{"formula": "hexagonal CoMn", "sg": "P-6m2, #187", "case": "(11-20) facet, 3.7 Å slab", "xc": "WC", "remark": "doubtful: it includes the strain energy of another functional's geometry", "surface energy [J/m²]": 3.94}
{"formula": "fcc Ca", "sg": "Fm-3m", "case": "(110) surface, 13.5 Å film", "xc": "PBEsol", "surface energy [J/m²]": 0.60}
{"formula": "RuRh", "sg": "C2/m", "case": "(001) surface, 8.2 Å film", "xc": "PBEsol", "surface energy [J/m²]": 2.97}
{"formula": "orthorhombic Al4CuPt", "sg": "Cmme, #67", "case": "(110) facet, 8.9 Å slab", "xc": "r2SCAN+rVV10", "remark": "doubtful: it includes the strain energy of another functional's geometry", "surface energy [J/m²]": 1.38}